DFT results

Crystal & Space group & System & Functional & Remark & Result \\
\hline
zinc-blende indium(III) phosphide & F-43m & phosphorus-site sulfur next to an indium vacancy (S$_\text{P}$–V$_\text{In}$), charge 0, spin 1, about Cs symmetry, nucleus: In with 4 P at 2.55 to 2.57 Å, 2.55 Å from the atom with the most spin, mean of 2 alike & DD-PBE0 on HSE06 geometries & the ground state is unsure & site spin magnetisation (Voronoi-cell integration) 0.007 electrons \\
monoclinic hafnium dioxide & - & oxygen-site carbon next to hafnium-site titanium (C$_\text{O}$–Ti$_\text{Hf}$), charge +1, spin 1/2, on the O site with 3 Hf at a mean 2.08 Å, about C1 symmetry, nucleus: Hf with 6 O at 2.04 to 2.24 Å and 1 C at 2.36 Å, 2.36 Å from the atom with the most spin & PBEsol on HSE06 geometries & this charge is never the stable one & site spin magnetisation (Voronoi-cell integration) 0.012 electrons \\
wurtzite GaN & P63mc & Fe on Ga's site next to Sn on Ga's site, charge +1, spin 5/2, about Cs symmetry, nucleus: Ga with 4 N at 1.92 to 1.97 Å, 3.23 Å from the atom with the most spin, mean of 2 alike & PBEsol on HSE06 geometries & - & site spin magnetisation (Voronoi-cell integration) 0.014 electrons \\
diamond cubic Si & Fd-3m & In on Si's site next to Te on Si's site, charge 0, spin 1/2, about C3v symmetry, nucleus: Si with 4 Si at 2.36 Å, 4.48 Å from the atom with the most spin, mean of 3 alike & HSE06 & the cell is far too small for this state & site spin magnetisation (Voronoi-cell integration) 0.003 electrons; integrated s spin density inside the atomic PAW sphere 0.002 electrons \\
monoclinic zirconium oxide & P2$_1$/c & zirconium-site germanium next to zirconium-site yttrium (Ge$_\text{Zr}$–Y$_\text{Zr}$), charge 0, spin 1/2, about C1 symmetry, nucleus: Y with 7 O at 2.16 to 2.59 Å, part of the defect, 4.55 Å from the atom with the most spin & PBEsol on HSE06 geometries & a lower, rearranged state exists & site spin magnetisation (Voronoi-cell integration) 0.007 electrons \\
HZO (HfZrO$_4$) & Pc & hafnium-site gallium next to an interstitial hydrogen atom (Ga$_\text{Hf}$–H$_\text{i}$), polar orthorhombic phase, Hf and Zr in alternate (001) planes, charge +1, spin 1/2, about C1 symmetry, nucleus: Hf with 7 O at 2.09 to 2.29 Å, 3.49 Å from the atom with the most spin & r2SCAN on HSE06 geometries & a lower, rearranged state exists & site spin magnetisation (Voronoi-cell integration) -0.004 electrons \\
sinoite (disilicon dinitride oxide) & - & silicon-site nickel (Ni$_\text{Si}$), charge -1, spin 3/2, about C1 symmetry, nucleus: Si with 1 O at 1.59 Å and 3 N at 1.73 to 1.74 Å, 3.15 Å from the atom with the most spin & DD-PBE0 on HSE06 geometries & - & site spin magnetisation (Voronoi-cell integration) 0.009 electrons \\
w-aluminum nitride & - & aluminum-site platinum (Pt$_\text{Al}$), charge -1, spin 1, about Cs symmetry, nucleus: Pt with 4 N at 2.11 to 2.17 Å, part of the defect and with the most spin & HSE06 & - & site spin magnetisation (Voronoi-cell integration) 1.150 electrons; integrated s spin density inside the atomic PAW sphere 0.004 electrons; p contribution to the site's PAW-sphere spin magnetisation 0.028 electrons; d-projected spin magnetization within the atom's PAW sphere 0.968 electrons \\
zinc-blende GaAs & F-43m & Sn on As's site, charge 0, spin 1/2, about C1 symmetry, nucleus: Ga with 3 As at 2.45 to 2.46 Å and 1 Sn at 2.54 Å, 2.54 Å from the atom with the most spin & DD-PBE0 on HSE06 geometries & probably depends on the cell's size; sensitive to the k-mesh & site spin magnetisation (Voronoi-cell integration) 0.002 electrons \\
4H-SiC & P63mc & Cl on C's site next to interstitial F, 4H polytype, charge -1, spin 1/2, on the hexagonal site of C, about C1 symmetry, nucleus: Si with 4 C at 1.88 to 1.90 Å and 1 Si at 2.64 Å, 2.64 Å from the atom with the most spin & PBEsol on HSE06 geometries & - & site spin magnetisation (Voronoi-cell integration) 0.044 electrons \\
alpha-aluminium oxide & R-3c & aluminum-site ruthenium (Ru$_\text{Al}$), charge +2, spin 3/2, about C3 symmetry, nucleus: Ru with 6 O at 1.89 to 1.96 Å, part of the defect and with the most spin & DD-PBE0 on HSE06 geometries & - & site spin magnetisation (Voronoi-cell integration) 2.161 electrons \\
alpha-quartz silicon dioxide & - & silicon-site hafnium next to silicon-site zirconium (Hf$_\text{Si}$–Zr$_\text{Si}$), charge +1, spin 1/2, about C1 symmetry, nucleus: Si with 4 O at 1.60 to 1.62 Å, 3.28 Å from the atom with the most spin & PBEsol on HSE06 geometries & - & site spin magnetisation (Voronoi-cell integration) 0.000 electrons \\
hexagonal lanthanum(III) oxide & P-3m1 & lanthanum-site chromium (Cr$_\text{La}$), charge -1, spin 2, about C1 symmetry, nucleus: La with 7 O at 2.34 to 2.80 Å, 4.03 Å from the atom with the most spin & HSE06 & - & site spin magnetisation (Voronoi-cell integration) 0.004 electrons; d-projected spin magnetization within the atom's PAW sphere 0.003 electrons; N$_f$↑ − N$_f$↓ in the atom's PAW sphere 0.001 electrons \\
β-silicon nitride & P6$_3$/m & nitrogen-site oxygen next to antisite silicon on the nitrogen sublattice (O$_\text{N}$–Si$_\text{N}$), charge -1, spin 1/2, on the N site with 3 Si at a mean 1.74 Å and the N site with 3 Si at a mean 1.74 Å, about C1 symmetry, nucleus: Si with 3 N at 1.75 to 1.78 Å, with the most spin & HSE06 & - & site spin magnetisation (Voronoi-cell integration) 0.411 electrons; integrated s spin density inside the atomic PAW sphere 0.113 electrons; p contribution to the site's PAW-sphere spin magnetisation 0.142 electrons; d-projected spin magnetization within the atom's PAW sphere 0.003 electrons \\
diamond (carbon) & - & silver at a substitutional site (Ag$_\text{C}$), charge +1, spin 1, about C3v symmetry, nucleus: Ag with 12 C at 1.89 to 2.59 Å, part of the defect, 1.89 Å from the atom with the most spin & HSE06 & - & site spin magnetisation (Voronoi-cell integration) 0.304 electrons; integrated s spin density inside the atomic PAW sphere -0.005 electrons; p contribution to the site's PAW-sphere spin magnetisation 0.111 electrons; d-projected spin magnetization within the atom's PAW sphere 0.140 electrons; N$_f$↑ − N$_f$↓ in the atom's PAW sphere 0.004 electrons \\
cubic yttrium(III) oxide & - & yttrium-site calcium next to oxygen-site nitrogen (Ca$_\text{Y}$–N$_\text{O}$), charge +1, spin 1/2, on the Y site with 6 O at a mean 2.28 Å, about C1 symmetry, nucleus: Y with 5 O at 2.21 to 2.33 Å and 1 N at 2.61 Å, 2.61 Å from the atom with the most spin & DD-PBE0 on HSE06 geometries & - & site spin magnetisation (Voronoi-cell integration) 0.015 electrons \\
hafnon (hafnium orthosilicate) & - & silicon-site boron next to oxygen-site fluorine (B$_\text{Si}$–F$_\text{O}$), charge -1, spin 1/2, about Cs symmetry, nucleus: F with 2 Hf at 2.06 to 2.18 Å, part of the defect, 2.64 Å from the atom with the most spin & r2SCAN on HSE06 geometries & this charge is never the stable one & site spin magnetisation (Voronoi-cell integration) 0.001 electrons \\
zinc-blende SiGe & - & silicon-site gallium next to silicon-site gallium (Ga$_\text{Si}$–Ga$_\text{Si}$), an ordered alloy, charge -1, spin 1/2, about C2v symmetry, nucleus: Ga with 4 Ge at 2.42 to 2.45 Å, part of the defect, 2.44 Å from the atom with the most spin, mean of 2 alike & HSE06 & the cell is far too small for this state & site spin magnetisation (Voronoi-cell integration) 0.053 electrons; integrated s spin density inside the atomic PAW sphere -0.001 electrons; p contribution to the site's PAW-sphere spin magnetisation 0.049 electrons; d-projected spin magnetization within the atom's PAW sphere 0.008 electrons \\
rutile stannic oxide & P4$_2$/mnm & tin-site indium next to an interstitial hydrogen atom (In$_\text{Sn}$–H$_\text{i}$), charge +1, spin 1/2, about C1 symmetry, nucleus: Sn with 6 O at 2.04 to 2.09 Å, 4.91 Å from the atom with the most spin & r2SCAN on HSE06 geometries & - & site spin magnetisation (Voronoi-cell integration) 0.000 electrons \\
magnesia (MgO) & Fm-3m & magnesium-site cobalt (Co$_\text{Mg}$), charge -1, spin 1, about Oh symmetry, nucleus: Co with 6 O at 2.21 Å, part of the defect and with the most spin & DD-PBE0 on HSE06 geometries & - & site spin magnetisation (Voronoi-cell integration) 1.919 electrons \\